Calculated properties

Task: estimate the PET-MAD-S 1.6 (machine-learned potential) result for RbCdGeAs2 [P-1] (-3.6% uniaxial strain along [100]).
Answer: E(ε) − E(0) 3.603 meV/atom and uniaxial normal stress (compression negative) -1.158 GPa